When Sr-doped t-ZrO2 (P42/nmc) with 3.12% cation substitution, 1.56% charge-compensating and 3.12% uncompensated O vacancies per O site (fully relaxed Zr31SrO61 supercell, one special quasi-random structure) is calculated with DFT (r2SCAN) (remark: not checked against measurements; the tetragonal cell is distorted, and is tetragonal only on average; the atoms moved further after the cell was relaxed, which leaves some stress), the ⟨ε∞⟩ is 5.40. We ran B3LYP-D4/C-PCM on the aqueous cleavage of the Sc-N bond of Sc(OH)2(H2O)-NHSc(OH)2(H2O) (a cluster model of ScN) by H3PO4 (3 further explicit waters, etchant at 1 mol/L, a path on which the metal first binds the new group) (remark: this method missed its lab check; the metal has fewer neighbors than in many solids, so may react far more easily than its film; the metal may hold too few waters; ωB97M-V's barriers on metals are below measured ones; forms with a further bridge, which can be much lower, were left out) and found that its ΔG(lower → upper point) at T = 25 °C using the barrier-determining pair from ωB97M-V is 66.7 kJ/mol.